Simulation summary

- CaNi₄Sb₂ (space group P4₂/mnm): optB88-vdW (remark: doubtful: it includes the strain energy of another functional's geometry) ΔEf -0.27 eV/atom